amorphous SiO2 with 4.1 F per nm², ligand transfer F* + Ga(CH3)3 → CH3* + GaF(CH3)2, which hands CH3 to a top Si atom (originally bonded to 3 O and 1 F), 1.45 nm² cell by transition-state theory on HSE06-D3(BJ)//r2SCAN+rVV10 (remark: r2SCAN+rVV10 missed its lab check on barriers; one patch of a glass that a learned potential made; the surface is metastable, as it has a lower form) -> common logarithm of the reaction frequency per free site in s⁻¹ at 150 °C, gas supplied at 1 Torr -11.4, common logarithm of the reaction frequency per free site in s⁻¹ at 250 °C, gas supplied at 1 Torr -9.4, common logarithm of the reaction frequency per free site in s⁻¹ at 350 °C, gas supplied at 1 Torr -8.1, common logarithm of the elementary-step rate constant in s⁻¹ at 150 °C, referenced to the adsorbed state -6.8, common logarithm of the elementary-step rate constant in s⁻¹ at 250 °C, referenced to the adsorbed state -3.6, common logarithm of the elementary-step rate constant in s⁻¹ at 350 °C, referenced to the adsorbed state -1.3
clean Ge(100)-p(2×2) with buckled dimers, reaction MeOH → OMe* + H* (dissociative adsorption), 1.28 nm² surface cell by transition-state theory on rev-vdW-DF2//r2SCAN+rVV10 (remark: r2SCAN+rVV10 missed its lab check on barriers) -> log10 of the number of barrier crossings per second per free site from the gas at 1 Torr, 100 °C 0.7, log10 of the number of barrier crossings per second per free site from the gas at 1 Torr, 200 °C 0.7, log10 of the number of barrier crossings per second per free site from the gas at 1 Torr, 300 °C 0.8, log10 of the number of barrier crossings per second per free site from the gas at 1 Torr, 400 °C 0.8, log k (base 10, s⁻¹) referenced to the adsorbed state, T = 100 °C 4.1, log k (base 10, s⁻¹) referenced to the adsorbed state, T = 200 °C 5.9
amorphous Si<sub>3</sub>N<sub>4</sub> substrate covered with NH<sub>2</sub> at 4.3 per nm² and NH at 4.3 per nm², etch step (*N)3SiF + HF(g) → (*N)2SiF2 + *NH (HF breaking the Si-N back bond, with a neighbouring group of the surface as the proton's relay), at the Si atom initially bonded to one F (1.60 Å) and three N (1.73, 1.76, 1.78 Å), 1.78 Å bond cleaved, 1.16 nm² surface cell by transition-state theory on RPBE//r2SCAN+rVV10 (remark: r2SCAN+rVV10 missed its lab check on barriers; a higher saddle may lie on the way; its edge-sharing tetrahedra may be unusually reactive; one patch of a glass that a learned potential made; one site of one small amorphous model; the surface is metastable, as it has a lower form) -> decadic logarithm of the barrier-crossing frequency per vacant site in s⁻¹ from the gas at 1 Torr and 250 °C -8.7, decadic logarithm of the barrier-crossing frequency per vacant site in s⁻¹ from the gas at 1 Torr and 600 °C -4.4, decadic logarithm of the barrier-crossing rate constant in s⁻¹ from the adsorbed state at 25 °C -14.5, decadic logarithm of the barrier-crossing rate constant in s⁻¹ from the adsorbed state at 250 °C -3.2, decadic logarithm of the barrier-crossing rate constant in s⁻¹ from the adsorbed state at 600 °C 2.8
otherwise Cl-covered Si(001)-2×1, reaction Si3H8(g) → Si3H7* + H* (dissociative adsorption) at the two atoms of one dimer (bare Si and bare Si), 2.36 nm² cell by transition-state theory on r2SCAN+rVV10 (remark: this method missed its lab check on barriers) -> log10 of the number of barrier crossings per second per free site from the gas at 1 Torr and 400 °C 3.3, log10 of the number of barrier crossings per second per free site from the gas at 1 Torr and 600 °C 2.6, log10 of the number of barrier crossings per second per free site from the gas at 1 Torr and 800 °C 2.3, log10 of the number of barrier crossings per second per free site from the gas at 1 Torr and 1000 °C 2.0, decadic logarithm of the unimolecular rate constant (s⁻¹) for reaction of the adsorbed complex at 400 °C 10.5, decadic logarithm of the unimolecular rate constant (s⁻¹) for reaction of the adsorbed complex at 600 °C 10.9